First-principles data

Crystal & System & Method & Remark & Result \\
\hline
MoOCl$_{4}$* → MoCl$_{4}$* + O* on Mo(110) already carrying 10.7 × 10¹⁴ NH/cm² & supercell area of 1.12 nm² & harmonic transition-state theory on RPBE//rev-vdW-DF2 & the layer rearranges into a higher form than its reference, and a lower one may exist; may be too fast, as any rise to the separated fragments isn't counted & log10 of the forward rate constant in s⁻¹ (200 °C) 4.5; log10 of the forward rate constant in s⁻¹ (300 °C) 6.0; log10 of the forward rate constant in s⁻¹ (400 °C) 7.1; log10 of the reaction probability per collision from the gas (300 °C, if the layer doesn't block it) -2.5 \\
amorphous In-Zn oxide (In:Zn = 1:2) & O atom (neighbours Zn at 1.99 Å (which has 4 O), Zn at 2.01 Å (4 O), Zn at 2.02 Å (4 O), In at 2.05 Å (5 O); 2.55 Å from the defect) at an O vacancy (charge +1; the missing O was bonded to 2 In and 1 Zn; nearest metals Zn at 1.7 Å, In at 2.1 Å, In at 2.1 Å, Zn at 2.9 Å and Zn at 3.2 Å) & r2SCAN meta-GGA & not checked against measurements; a learned potential made the glass; this form is never the stable one in HSE06 & isotropic ¹⁷O hyperfine coupling -25.3 MHz; principal ¹⁷O hyperfine value (smallest in size) -16.1 MHz; principal ¹⁷O hyperfine value (middle in size) -16.4 MHz; principal ¹⁷O hyperfine value (largest in size) -43.5 MHz \\
amorphous InGaZnO$_{4}$ (a-InGaZnO$_{4}$) & O atom (neighbours Ga at 1.85 Å (which has 4 O), In at 2.09 Å (5 O), In at 2.23 Å (5 O); 2.83 Å from the defect) at an O vacancy (charge +2; the missing O was bonded to 3 In and 1 Ga; nearest metals In at 2.2 Å, Ga at 2.2 Å, In at 2.4 Å, In at 2.9 Å and Zn at 3.5 Å) & r2SCAN meta-GGA & such values missed their lab check; a learned potential made the glass & quadrupole coupling C_Q of ¹⁷O -4.39 MHz; field-gradient asymmetry η 0.61 \\
Si-Si bond oxidation by H$_{2}$O$_{2}$ in water (silicon cluster model SiH$_{2}$(OH)-Si(OH)$_{3}$) & 3 additional explicit water molecules, 1 M etchant, stepwise oxidation, alternative to the lowest pathway found & LC-ωPBE-D3(BJ)/SMD//B3LYP-D4 & this method missed its lab check & Gibbs energy barrier at 25 °C (largest rise from the reactants or any minimum reached first) 107.9 kJ/mol \\
the gas-phase dissociative ionization e⁻ + Ru(Me-amd) → Ru⁺ + Me-amd + 2 e⁻ & Me-amd: N,N'-dimethylacetamidinato & r2SCAN-D4//ωB97X-D3(BJ) & not checked against measurements; a ground state's spin is unsure; an atom's spin-orbit lowering may be too small & thermochemical threshold energy at 0 K 10.22 eV \\
cubic rocksalt (B1) AlN with zinc and vanadium substituting 16.7% and 8.33% of the cations, respectively & no applied stress, one SQS realization with cell contents Al$_{36}$Zn$_{8}$V$_{4}$N$_{48}$ & r2SCAN+rVV10 & this method missed its lab check & energy relative to the wurtzite phase 351.6 meV per formula unit \\
polar orthorhombic (Pca21) Hf0.5Zr0.5O2 with Y on 6.25% of the cation sites and compensating vacancies on 1.56% of the O sites & (001) film at -2% biaxial strain, one quasi-random Hf15Zr15Y2O63 cell, lowest unconstrained path found for polarization reversal in 32 formula units & r2SCAN meta-GGA & not checked against measurements; the path passes a structure below both polar states & switching barrier 28.8 meV per formula unit \\
In-Ga-Zn oxide (amorphous, 4:1:1 metal atomic ratio) & O atom (bonded to 3 In and 1 Ga; 3.10 Å from the defect) at an O vacancy holding two H (charge 0; as two H on metals; the missing O was bonded to 2 In, 1 Ga and 1 Zn; nearest metals Ga at 2.0 Å, In at 2.4 Å, Zn at 2.4 Å, In at 2.5 Å and In at 3.2 Å) & r2SCAN meta-GGA & not checked against measurements; a learned potential made the glass; with the core hole its sign may differ & initial-state O 1s binding-energy shift (relative to its element's mean in the defect-free film) 0.16 eV; initial-state O 1s binding-energy shift (relative to the same atom without the defect) 0.18 eV \\